| compound | space group | system | functional | remark | result | observed |
|---|---|---|---|---|---|---|
| Zr5Ni4Al | P4/m | - | G0W0 from r2SCAN | - | inelastic lifetime τ of 2 eV electrons in the G0W0 approximation 5.1 fs; G0W0 electron inelastic scattering length at 2 eV 1.2 nm; G0W0 electron inelastic scattering length at 5 eV 0.4 nm; G0W0 quasiparticle lifetime of holes 2 eV below the Fermi level 7.3 fs; inelastic scattering length of holes at 2 eV in the G0W0 approximation 0.7 nm | - |
| Sb4Te3Se3 | #26 | - | r2SCAN meta-GGA | - | calculated EP at the smallest direct gap 0.27 eV | - |
| ScFeCo2 | Fm-3m | (110) surface | r2SCAN meta-GGA | - | vacuum work function 4.3 eV | - |
| H-type lanthanum disilicate | - | - | r2SCAN meta-GGA | - | calculated band gap Eg 5.4 eV | - |
| LaHg2 | #191 | - | r2SCAN+D4 | - | mass per unit volume 11.44 g/cm3; signed distance to the hull of all other phases (positive above) -27 meV/atom; total DOS at the Fermi energy 0.67 per eV per atom | - |
| Ba5Ti2N6 | #2 | - | the Bethe-Salpeter equation for an X-ray absorption spectrum (on r2SCAN's bands) | at one of N's 6 sites | BSE absorption cross-section at the first N K-edge peak 1.81 Mb | - |
| (100) Zn2AlO2N surface | #36 | - | r2SCAN meta-GGA | - | ionization energy 5.8 eV | - |
| Ni2MnGa | #139 | - | r2SCAN meta-GGA | - | maximum magnetic moment on an individual atom 3.62 μ_B; saturation magnetization 1.15 T; abs(P(EF)) 2 %; ferromagnetic stabilization energy relative to the lowest competing magnetic order 59 meV per magnetic atom | Ni2MnGa (14M martensite): saturation magnetisation 0.603 T (nominal composition); Ni2MnGa (Fm-3m): ordered moment 3.05 μB (for Mn, 220 K, powder neutron diffraction) |
| magnesium orthovanadate | #64 | - | DD-r2SCANH | - | lowest direct band-to-band transition energy minus band gap in DD-r2SCANH 0.01 eV | - |
| Sc5O7 | C2/m | - | DFT (PBEsol) | - | formation enthalpy -3.5 eV/atom | - |
| MgHg3S4 | #215 | - | the Wannier-Mott model (on r2SCAN's masses and permittivity) | by the Wannier-Mott model | calculated exciton binding energy Eb accounted for in the optical band gap 0.02 eV | - |
| BaLaO | #129 | - | r2SCAN meta-GGA | - | mass per unit volume 4.14 g/cm3; E_coh 4.96 eV/atom; total DOS at the Fermi energy 0.68 per eV per atom | - |
| Mg3In2Se6 | R3 | - | derived from AMSET without the carriers' screening of phonons (r2SCAN's bands fitted to HSE06's, with spin-orbit coupling), and from the phonons' Boltzmann equation (r2SCAN+rVV10) | - | dimensionless figure of merit at 600 K, optimised over electron concentration, with the phonon thermal conductivity scaled from 300 K 0.104 | - |
| Na2ZnIn3 | #8 | - | r2SCAN meta-GGA | - | formation enthalpy -0.2 eV/atom | - |
| Y3PdAl3Ge2 | #189 | - | r2SCAN with the coupling to phonons | - | Sommerfeld coefficient γ (r2SCAN, SOC-corrected where applicable) 10.60 mJ/(mol K²) | - |
| dihafnium silicide | #140 | - | r2SCAN meta-GGA | - | formation enthalpy -0.8 eV/atom | formation enthalpy -190 kJ/mol (298 K) |
| NaAsTe2 | #166 | - | r2SCAN+rVV10 | - | compression modulus 37 GPa | - |
| Zr3GaC4 | Pm-3m | - | anisotropic Eliashberg theory in PBEsol | - | Tc (aniso. Eliashberg) 6.0 K | - |
| LiGe3SbTe5 | #160 | temperature: 600, bands: hse06, carriers: holes, doping: 19 | phonons at Γ and the response to a field (r2SCAN+rVV10) | - | static dielectric constant εs (AMSET input) 191.9; effective polar phonon energy 21 meV | - |
| TiNb2C3 | #12 | - | anisotropic Eliashberg theory in r2SCAN | - | anisotropic Eliashberg Tc with the r2SCAN functional (incl. SOC correction, if any) 8.3 K | - |
| Tb2C2Te | #15 | temperature: 300, grain: 20, mass of: Tb, mass: 138.9 | Boltzmann equation in r2SCAN, with Tb's mass set to 138.9 | without scattering by electrons; metallic, and in good metals electrons carry most of the heat; the lattice part leaves out scattering by electrons, so may be too high | κl,b (300 K, BTE, r2SCAN, mass substitution on one element) 1.98 W/m·K; κph ∥ c (300 K, phonon BTE, DFT-r2SCAN, modified mass for one element) 2.38 W/m·K; average lattice thermal conductivity at room temperature for a grain size of 20 nm (BTE, r2SCAN, atomic mass of one element modified) 1.49 W/m·K | - |
| (102) BaAg2F4 surface | #62 | - | r2SCAN meta-GGA | - | E_surf 0.5 J/m² | - |
| dicalcium manganate | #139 | - | r2SCAN meta-GGA | - | maximum magnetic moment on an individual atom 2.36 μ_B; saturation magnetization 0.00 T; ferromagnetic stabilization energy relative to the lowest competing magnetic order -85 meV per magnetic atom | ordered moment 2 μB (tetragonal, for Mn, 4.2 K) |
| Ba5SrO6 | #12 | - | HSE06 hybrid DFT | - | calculated Eg^dir 3.48 eV | - |
| BaCu2GeS4 | #152 | - | strained cells' levels (r2SCAN, without spin-orbit coupling) | - | conduction-band deformation potential 4.9 eV | - |
| gadolinium oxytelluride | #139 | - | r2SCAN meta-GGA | without LO-TO splitting | maximum zone-center phonon frequency (no LO-TO splitting) 490 cm^-1 | - |
| Mg3NiRh2 | Cmmm | (010) surface, no spin | DFT (PBEsol) | - | vacuum work function 4.2 eV | - |
| NaCa2LaF8 | #139 | - | r2SCAN meta-GGA | - | phonon thermal conductivity κph in the direction where it is highest, from the Boltzmann equation with r2SCAN at room temperature 3.35 W/m·K | - |
| Sc5Ir2Ga5 | Immm | (031) surface | r2SCAN meta-GGA | - | vacuum work function 4.0 eV | - |
| LaPtBr | #164 | - | r2SCAN meta-GGA | - | net magnetization 0.0 μB/atom | - |
| In3AsSe3 | Cm | - | Boltzmann equation in r2SCAN+rVV10 | - | relative coherence contribution to the lattice thermal conductivity at room temperature (BTE, r2SCAN) 2.76 %; lattice thermal conductivity anisotropy ratio κ_max/κ_min at room temperature (BTE, r2SCAN) 2.33; smallest eigenvalue of the κL tensor at room temperature (r2SCAN-BTE) 1.56 W/m·K; r2SCAN BTE mode-averaged phonon linewidth normalized by frequency at room temperature 1.75 %; average κL at room temperature (BTE, r2SCAN) 2.46 W/m·K; direction-averaged lattice thermal conductivity κL for 50 nm grains at room temperature from dispersion-corrected r2SCAN 1.5 W/m·K | - |
| W2Tc3Al | #123 | - | r2SCAN meta-GGA | - | calculated band gap Eg 0.0 eV | - |